DFT results

We ran r2SCAN on H segregant at the N-terminated Mo(110)/WC-type TaN(0001) coincidence interface (most stable site, one solute atom per 1.05 nm², matched at 15:14 surface cells, rotated by 0.4°, TaN strained by 1.4% and -0.7%) (remark: an idealized interface, with no sites tried inside the TaN) and found that its closest H-Mo separation at the solute atom is 1.98 angstrom, its Q_Bader(H solute) is -0.53 e and its V_Voronoi of the H solute is 8.9 Å^3.

We ran r2SCAN on hydrogen at the Σ11 (113)[1-10] symmetric tilt boundary of body-centered cubic Mo (most stable site, one solute atom per 0.99 nm²) and found that its closest H-Mo separation at the solute atom is 2.05 angstrom, its Q_Bader(H solute) is -0.44 e and its V_Voronoi of the H solute is 10.3 Å^3.